TmAgTe2 (P2/m, no. 10) by r2SCAN+rVV10 (remark: 4f moments left out) -> net magnetic moment 0.00 μB/atom
orthorhombic MgZn$_2$Be$_3$Se$_6$ (C222) by r2SCANh -> theoretical band gap 3.72 eV
orthorhombic PbLuCuS$_3$ (Cmcm) by HSE06 hybrid DFT -> theoretical least direct gap 2.64 eV
hexagonal VS (P6$_3$/mmc) by r2SCAN+rVV10 -> largest atomic moment 2.19 μB, magnetisation 0.00 T